[DFT-PBEsol] AlCu in #123, (110) in-plane biaxial strain of +2%, no out-of-plane cell relaxation: density of states within about 0.2 eV of the Fermi level = 0.324 states/eV per atom, mean Fermi velocity = 10.03 10⁵ m/s, energy relative to the unstrained cell = 9.325 meV/atom, mean in-plane stress, positive in tension = 5.239 GPa
[DFT-PBEsol] TaNbSe5 in Cm: energy of formation = -0.4 eV/atom